Compound & Space group & Method & Bulk modulus B [GPa] \\
\hline
Au2CuIn3Sn6 & Cm & MACE-MPA-0 (machine-learned potential) & 46 \\
CaF2-type Al2Pt & - & PET-OMat-S (machine-learned potential) & 132 \\
WNb3 & P4/mmm, tetragonal & PBE & 201 \\
In7AlN7As & Pm, monoclinic & PET-OMat-S (machine-learned potential) & 107 \\